Simulation summary

Ruddlesden-Popper Ba2SnO4 (I4/mmm), substitutional carbon impurity at the oxygen site (next to 1 Sn), 1 out of 20 by r2SCAN+rVV10 (remark: doubtful: it includes the strain energy of another functional's geometry) => substitution energy 7.96 eV
Pt2NiAl3 (R3m), neutral Pt vacancy (next to 5 Al and 3 Ni), 24-atom cell, from the pure elements by r2SCAN+SOC (remark: doubtful: it includes the strain energy of another functional's geometry) => E_form 3.08 eV
Pt2Au (110) (I4/mmm), 7.9 Å thick layer by r2SCAN => surface energy γ 1.69 J/m2
laurionite-type BaHOCl, neutral hydrogen interstitial, 32 atoms per supercell by revTPSS => net μ_spin per cell 1 μ_B, max. atomic spin moment ms 0.068 μ_B